DFT results

IrCu (R-3m) / DFT-r2SCAN / density 16.21 g/cm³ / energy above competing phases 84 meV/atom / cohesive energy 5.41 eV/atom / states at Fermi level 0.98 per eV per atom
Hf2ZrN (Cmmm), He_i defect / DFT-r2SCAN / change of the cell's net moment with one He atom added 0.00 μB
Mn2Pt6B (Fm-3m) / DFT-r2SCAN / density 16.35 g/cm³ / energy above competing phases -30 meV/atom / cohesive energy 5.73 eV/atom / states at Fermi level 0.41 per eV per atom
lead selenate(100) (I41/amd) / r2SCAN+rVV10 / surface energy 0.3 J/m²
SrPtC4 (P6/mmm) / DFT-r2SCAN / mean surface energy of the equilibrium shape 0.58 J/m² / share of the equilibrium shape on its main form of face 65 % / flatness of the equilibrium shape 6.42 / elongation of the equilibrium shape 1 / sphericity of the equilibrium shape 0.56 / formation energy of a 5 nm particle -0.130 eV per atom
CaGeN2 (Pca21) / DFT-HSE06 / formation energy -0.7 eV per atom
Co4Ni4PtAl (Cmmm) / DFT-r2SCAN / net magnetic moment 1.0 μB per atom
NiGe2O6 (P42/mnm) / HSEsol / computed least direct gap 1.76 eV / computed band gap with spin-orbit coupling 1.75 eV / density 6.28 g/cm³ / energy above competing phases 139 meV/atom